DFT results

CoNiSn2 (Pmm2, #25) (uniaxial strain ε = +2.4% along [100]) was studied in GGA-PBE, where its magnetization M equals 0.09 Bohr magnetons per atom. HfTi3O8 (P2) (+3% biaxial strain in the (001) plane, other dimensions held) was studied in GGA-PBE (remark: doubtful), where its electron effective mass equals 3.33 m_0. lanthanum yttrium sulfide (P3m1, #156) (uniaxial strain ε = +1.2% along [0001]) was studied in GGA-PBE, where its lowest optical-branch frequency at the BZ center (negative for an imaginary mode) equals 77.13 1/cm and its mean high-frequency relative permittivity equals 6.901. ordered Ga0.5Al0.5N (Pmn21, #31) was studied in GGA-PBE, where its mean atomic volume equals 11.2 Å^3/atom. ordered Cd0.5Hg0.5S0.5Te0.5 (P3m1, #156) (biaxially strained by +0.8% in the (0001) plane) was studied in r²SCAN, where its lowest optical-branch frequency at the BZ center (negative for an imaginary mode) equals 19.85 1/cm. Within AM05, AlBi2FeO6 (C2/m, #12) (under 2 GPa pressure) is found to have a mean atomic volume of 10.9 Å^3/atom. Within GGA-PBEsol, GePt6Si2 (P-6, #174) is found to have a mean atomic volume of 14.6 Å^3/atom. Within MACE-MPA-0 (machine-learned potential), ordered Zn0.5Cd0.5Te (R3m, #160) (biaxially strained by +2.25% in the (0001) plane) is found to have a mean atomic volume of 34.2 Å^3/atom. Sr2TiRuO6 (I4/m) was studied in GGA-PBEsol, where its magnetization M equals 0.00 Bohr magnetons per atom. Within r²SCAN+D3(BJ), trigonal elemental selenium (P3221, #154) (uniaxial ε_[11-20] = -2.25%, ε⊥ = 0) is found to have an electron effective mass of 0.20 m_0. Within GGA-PBEsol, BrI2PbRb (P4/mmm, #123) (under 2 GPa pressure) is found to have a volume strain εV of -8.399 %. A two-dimensional (2D) nanosheet of platinum(IV) selenide (in the PtS2 lattice) was studied in GGA-PBEsol, where its ionization potential equals 5.28 eV.